Calculated properties

Formula  System  Method  Remark  Thermodynamic charge-state transition energy (+1/0) from the valence band top of SnO [eV]  Thermodynamic charge-state transition energy (0/-1) from the valence band top of SnO [eV]
interstitial H near the interface of amorphous Al2O3 on SnO(001)  depth 5.3 Å in SnO from interface 2, O-bonded (1) at charge +1, Sn-bonded (2) at charge -1  TASK  one site in one model; one charge is only metastable; the same calculation in HSE06 missed its lab check  0.77  -0.03